First-principles data

formula  space group  system  theory  nuclear quadrupole coupling constant (NQCC) of gallium-69 [MHz]  N↑ − N↓ in the atom's Voronoi cell [electrons]
wurtzite GaN  P63mc  Li on Ga's site next to Si on Ga's site, charge 0, spin 1/2, about Cs symmetry, nucleus: Ga with 4 N at 1.93 to 1.95 Å, 1.94 Å from the atom with the most spin  r2SCAN on HSE06 geometries  12.9  -0.005